DFT results

Compound, Space group, experiment, Functional, Calculated band gap Eg [eV]
ordered Si0.5Ge0.5, Pmma, "Si0.5Ge0.5 (alloy, amorphous): optical gap = 1.45 eV (film, hydrogenated a-Si,Ge:H, about 50 at.% Ge, glow discharge, Tauc plot)", mBJ, 1.03